Computed values

GGA-PBEsol predicts that Ti2NbVO8 (Imm2) has a volume per atom of 10.6 Å^3/atom.
PET-OMAD-S (machine-learned potential) predicts that PtCu4Ag (C2/m) has a G_VRH of 46.51 GPa, an E_Hill of 127.2 GPa, a Γ-point frequency of the computational cell's topmost phonon branch of 233.2 cm^-1, an energy of mixing ΔE_mix (reference states: PtCu5 and PtAg5, both in space group C2/m) of 17.70 meV/atom, a ν (Hill average) of 0.367 and an isotropic aggregate V_P of 4.297 km/s.
HISS gives a (0001)-oriented Ta2Co3Au2 surface (R-3m) (6.6 Å slab) a net magnetization of 0.77 μ_B/atom.
optB88-vdW gives Ta_Ti (15-fold site) in Ti5Sn3 (P6_3/mcm) (1-in-20 replacement) (remark: doubtful: it includes the strain energy of another functional's geometry) an energy of substitution of 0.90 eV.